MoGeSi (P4/nmm, no. 129), (101) slab, film 12.4 angstroms in thickness | optB88-vdW | DOS within ~0.2 eV of E_F 0.385 states/eV per atom
ZrGa2Al3, (001) slab, thickness ≈ 12 Å, indices referred to the ordered cell, Ge substituted for the outermost Al | DFT-HSE06 | work function 4.10 eV